Simulation summary

According to hybrid DFT (HSE06), an In–Y defect pair (In_Hf–Y_Hf) in monoclinic HfO₂ in P2₁/c, No. 14 (charge -1, spin 1/2, about C1 symmetry, nucleus: In with 7 O at 2.08 to 2.50 Å, part of the defect, 2.5 Å from the atom with the most spin) (remark: this charge is never the stable one) has an indium-115 quadrupole coupling constant eQV_zz/h of 154 MHz, an asymmetry parameter η of 0.41, a Voronoi spin population of the atom of -0.002 electrons, a s-projected spin magnetization within the atom's PAW sphere of -0.005 electrons, a Np↑ − Np↓ in the atom's PAW sphere of -0.004 electrons and a d-projected spin magnetization within the atom's PAW sphere of 0.004 electrons. At the DD-PBE0 on HSE06 geometries level, a vanadium atom occupying an In lattice site in cubic In₂O₃ (charge 0, spin 1, on the In site with 6 O at a mean 2.19 Å, about C2 symmetry, nucleus: In with 6 O at 2.16 to 2.21 Å, 3.34 Å from the atom with the most spin, mean of 2 alike) shows an indium-115 quadrupole coupling constant eQV_zz/h of 166 MHz and a Voronoi spin population of the atom of 0.004 electrons. At the r2SCAN on HSE06 geometries level, a Mg–W defect pair (Mg_Zn–W_In) in InGaZnO₄ (indium gallium zinc oxide) in P2/m, No. 10 (Ga and Zn ordered in rows, charge +1, spin 1, on the In site with 6 O at a mean 2.19 Å, about C1 symmetry, nucleus: In with 6 O at 2.15 to 2.23 Å, 3.32 Å from the atom with the most spin) (remark: sensitive to the k-mesh) shows an indium-115 quadrupole coupling constant eQV_zz/h of 142 MHz and a Voronoi spin population of the atom of 0.022 electrons. According to DD-PBE0 on HSE06 geometries, a Be–In defect pair (Be_Ga–In_Ga) in wurtzite GaN in P6₃mc, No. 186 (charge 0, spin 1/2, about C1 symmetry, nucleus: In with 4 N at 2.10 to 2.12 Å, part of the defect, 3.82 Å from the atom with the most spin) (remark: the sign means little, as η is near 1) has an indium-115 quadrupole coupling constant eQV_zz/h of -62.0 MHz.